{"compound": "Ni2O5Zr", "space_group": "#166", "method": "r2SCAN+U", "cell volume per atom [Å3/atom]": 12}
{"compound": "In5Pd6", "space_group": "#71", "method": "DFT-r2SCAN", "cell volume per atom [Å3/atom]": 18}
{"compound": "Co2ScSi", "space_group": "#225", "method": "DFT-r2SCAN", "cell volume per atom [Å3/atom]": 13}
{"compound": "Ba2C3CaY2", "space_group": "#2", "method": "DFT-r2SCAN", "cell volume per atom [Å3/atom]": 31}
{"compound": "As8Co4Fe4Li7", "space_group": "#25", "method": "DFT-r2SCAN", "cell volume per atom [Å3/atom]": 16}
{"compound": "Mg3N3Y", "space_group": "#166", "method": "DFT-r2SCAN", "cell volume per atom [Å3/atom]": 13}
{"compound": "BiCrMg2", "space_group": "#99", "method": "r2SCAN+rVV10", "cell volume per atom [Å3/atom]": 22}
{"compound": "Ga2SnO3", "space_group": "P2/m", "method": "r2SCAN+rVV10", "cell volume per atom [Å3/atom]": 13}